Simulation summary

| formula | symmetry | system | functional | remark | conduction-band effective mass [mₑ] |
|---|---|---|---|---|---|
| YScAl2N4 | Pmm2 | (100)-plane biaxial strain: -2.25% | PBE | - | 0.35 |
| ordered LuTa0.5Nb0.5O4 | P2 | - | PBE | - | 3.39 |
| ordered Hf0.4Zr0.6S1.4Se0.6 | P3m1 | under biaxial strain of +3% in the (0001) plane, other dimensions fixed | rev-vdW-DF2 | - | 0.93 |
| ordered Sc0.75Al0.25N | P-43m | - | LAK | - | 0.48 |
| ordered Sc0.5Al0.5N | Cm | - | LAK | - | 1.08 |
| BiNbO4 | Cmmm | - | PBE | - | 0.58 |
| AlTaO4 | C2/m | -1.5% uniaxial strain along [010] | r2SCAN | doubtful | 1.29 |
| LaPb2NbO6 | Pmm2 | - | PBE | - | 0.41 |
| ordered Zr0.5Hf0.5O2 | I-4m2 | (001)-plane biaxial strain: +3% | PBEsol | - | 0.60 |
| In3Al3P2As4 | Cm | - | PBEsol+D3 | - | 0.08 |
| MgAg6Cl8 | Fm-3m | - | PBEsol+D3 | - | 0.28 |
| Na3OCl | Pm-3m | - | TASK | - | 0.46 |
| HfSnTi2O8 | P2 | - | r2SCAN | - | 1.38 |
| Ga3Al3As5Sb | Cm | under biaxial strain of +2% in the (001) plane, other dimensions fixed | PBE | doubtful: the gap is so narrow that the bands may be inverted | 0.03 |
| K2Sn2AsSb | P3m1 | - | PBE | doubtful: the gap is so narrow that the bands may be inverted | 0.60 |
| ordered Hf0.5Zr0.5Se2 | P-4m2 | - | GLLB-SC | - | 0.49 |